First-principles data

Crystal, Symmetry, System, Theory, Remark, Result, observed
AuInSn, C2/m, "(001) surface, 11.6 Å film", r²SCAN, -, density of states within about 0.2 eV of the Fermi level 0.379 states/eV per atom, -
lithium gallate(001), #141, 10.7 Å thick layer, LDA, -, electron affinity 4.40 eV, -
SrTa3C6, R3m, -, GGA-PBE, -, density of states within about 0.4 eV of the Fermi level 0.346 states/eV per atom, -
titanium niobium oxide (TiNbO4), #113, -, GGA-PBE, -, density of states within about 0.4 eV of the Fermi level 0.517 states/eV per atom, -
hexagonal rhenium diboride, #194, "carbon at the boron position, substituted fraction x = 1/16", PET-OMAD-S (machine-learned potential), -, substitution energy 1.51 eV, -
Y2Si3N4O3 melilite(100), -, 7.6 Å thick layer, WC, -, electron affinity 2.92 eV, -
RbAu4In2 intermetallic, #140, "neutral antisite indium on the gold sublattice, 28-atom cell, μi = μi(pure element)", GGA-PBEsol, -, formation energy 0.14 eV, -
iridium platinum silicide (IrPtSi2), #26, -, PET-OMat-S (machine-learned potential), -, bulk modulus 196 GPa, -
sodium bismuth oxide (Na3BiO4), #13, "tin at the bismuth position, substituted fraction x = 1/4", r2SCAN+rVV10, doubtful: it includes the strain energy of another functional's geometry, substitution energy -0.94 eV, -
scandium gallium nitride (ScGaN2), #227, -, GGA-PBEsol, -, formation energy -1.10 eV per atom, -
strontium lead copper oxide (SrPbCuO3), #44, "(100)-oriented surface, 5.3 Å thick layer", MACE-MPA-0 (machine-learned potential), -, surface energy 0.81 J/m², -
MnBiSbTe4, R3m, -, LDA, -, largest spin moment on one atom 4.548 μB, -
As4 Ga1 In4 P1, #160, -, SevenNet-l3i5 (machine-learned potential), -, volume 27.8 Å³ per atom, -
beta-tungsten disilicide(0001), -, 4.4 Å thick layer, HSE, -, computed band gap 0.00 eV, "WSi2 (hexagonal, P6222): band gap 0.4 eV (film, resistivity vs temperature)"
manganese cobalt iron oxide (MnCoFe4O8), #216, -, GGA-PBEsol, -, density of states within about 0.4 eV of the Fermi level 0.793 states/eV per atom; spin polarisation near the Fermi level -84.26 %; largest spin moment on one atom 3.947 μB, -
clausthalite (lead selenide), -, "(110)-oriented surface, 17.5 Å thick layer", GGA-PBEsol, -, mean distance to the nearest neighbour 2.909 Å; distance between the film's outermost nuclei 15.12 Å; shortest distance between two atoms 2.870 Å, -
SrHF, I-4m2, under +0.75% of biaxial strain in the (001) plane, GGA-PBEsol, -, lattice constant a 4.112 Å; lattice constant c 5.729 Å, -
As1 In2 P1(11-20), #160, 8.5 Å thick layer, r²SCAN, -, surface energy 0.62 J/m², -
As1 Nb1 P1 Ta1(100), #44, 6.7 Å thick layer, PET-OMat-S (machine-learned potential), -, surface energy 2.31 J/m², -
hexagonal graphite (carbon), -, "two-dimensional crystal, 2-layer-thick film", r2SCAN+rVV10, -, lowest optical phonon at the zone centre (negative if imaginary) 32.16 cm⁻¹, -
Ge1 Hf1 O8 Ti1 Zr1, #82, -, GGA-PBEsol, -, density 6.884 g/cm³; mean distance to the nearest neighbour 1.867 Å; lattice constant a 4.899 Å; lattice constant c 10.42 Å; mean distance from Ti to its 4 nearest neighbours 1.853 Å; mean distance from Ge to its 4 nearest neighbours 1.777 Å, -
bismuth disulfide, #12, -, GGA-PBEsol, doubtful: it includes the strain energy of another functional's geometry, formation energy -0.31 eV per atom, -
In2 P1 Sb1(11-20), #160, 6.6 Å thick layer, GGA-PBE, -, ionization energy 4.82 eV, -
barium disulfide, #15, "arsenic at the sulfur position, x_As = 25%", r²SCAN, "doubtful: the moment doesn't fit the electron count, so bands are partly filled on this k-mesh", net spin moment of the cell 0.732 μB; largest spin moment on one atom 0.219 μB, -
zinc selenide, -, "(110)-oriented film, about 10 Å thick, with oxygen in place of the outermost selenium", revTPSS, -, electron affinity 4.62 eV, -
zirconium platinum silicide (ZrPtSi), #216, -, rev-vdW-DF2, doubtful: it includes the strain energy of another functional's geometry, formation energy -1.01 eV per atom, -
stishovite (silica), #136, "(100)-oriented surface, 6.3 Å thick layer", AM05, -, electron affinity 4.17 eV, "SiO2 (amorphous): electron affinity 0.9 eV (300 K, approximate)"
magnesium cadmium chloride (MgCdCl4), #13, -, GLLB-SC, -, electron effective mass 0.59 electron masses, -
magnesium zinc oxide (MgZnO2), -, "(010)-oriented film, film thickness ca. 11 Å, Miller–Bravais indices {10-10} in the hexagonal parent, Cu substitution at the outermost Mg positions", PW91, -, magnetic moment 0.09 μB per atom, -
tetragonal molybdenum disilicide(100), -, 6.4 Å thick layer, SevenNet-l3i5 (machine-learned potential), -, surface energy 2.06 J/m², -
Mo3 S1 Se5, -, two-dimensional crystal, GGA-PBE, doubtful, ionization energy 5.51 eV, -
tungsten molybdenum selenide (WMoSe4), #12, "neutral antisite molybdenum on the tungsten sublattice, 24-atom cell, μi = μi(pure element)", rev-vdW-DF2, -, formation energy -0.39 eV, -